Simulation summary

formula & system & theory & remark & result \\
\hline
the gas-phase ion-pair formation e⁻ + B(tBu)Cl2 → B(tBu)Cl⁺ + Cl⁻ + e⁻ & - & CCSD(T)//ωB97X-D3(BJ) & not checked against measurements & thermochemical threshold energy at 0 K 8.10 eV \\
3C-SiC & pair made of a vacant silicon site and a vacant carbon site, 3C polytype, charge 0, spin 1, about C3v symmetry, nucleus: Si with 4 C at 1.88 to 1.89 Å, 4.65 Å from the atom with the most spin, mean of 3 alike & HSE06 hybrid DFT & the isotropic part lacks core polarization & isotropic ²⁹Si hyperfine coupling a -1.50 MHz; axial ²⁹Si hyperfine coupling b (A∥ = a + 2b) -0.32 MHz \\
clean Au(111) & ordered monolayer of the phosphonic acid C6H7O3P (R-PO(OH)2 → RPO3H* + ½ H2, R = phenyl), surface density 4.58 molecules per nm², 2 in each cell & rev-vdW-DF2 & this kind of calculation missed its lab check; such changes were mostly too negative; without the herringbone reconstruction & change in work function on coating -1.28 eV \\
hydrogen-terminated silicon (110) with one Si-H bond per top-layer atom & etch step (*Si)(*SiH)SiF2 + HCl(g) → (*Si)SiClF2 + *SiH2 (HCl breaking the Si-Si chain bond; once the site has reacted with 1 HF), cell area 1.25 nm² & r2SCAN+rVV10 & this method missed its lab check on barriers & activation barrier (from the adsorbed state) 1.24 eV; transition-state energy (relative to the separated reactants) 1.04 eV; reverse barrier 1.14 eV \\